PET-OMAD-S (machine-learned potential) gives Hg2 S1 Se1 (Cm) (+2.4% (001) biaxial strain) an E(ε) − E(0) of 5.695 meV atom⁻¹ and an avg. in-plane stress (+ = tension) of 1.391 GPa.
MACE-MPA-0 (machine-learned potential) gives C1 Ga2 S1 (R3m) (-1% axial strain in the [0001] direction) an E(ε) − E(0) of 0.695 meV atom⁻¹ and a longitudinal stress in uniaxial tension (+) or compression (−) of -1.397 GPa.